First-principles data

formula, symmetry, theory, K_0 [GPa]
trigonal CsPdO6I, P312, DFT (PBEsol), 53